Computed values

When Sn on As's site in zinc-blende GaAs (F-43m) (charge 0, spin 1/2, about C1 symmetry, nucleus: As with 4 Ga at 2.44 to 2.46 Å, 4.06 Å from the atom with the most spin) is calculated with r2SCAN on HSE06 geometries (remark: probably depends on the cell's size; sensitive to the k-mesh; the isotropic part lacks core polarization; in a test radical the isotropic part was over 25% off the all-electron value), the isotropic ⁷⁵As hyperfine coupling a is 18.0 MHz and the axial ⁷⁵As hyperfine coupling b (A∥ = a + 2b) is 17.7 MHz.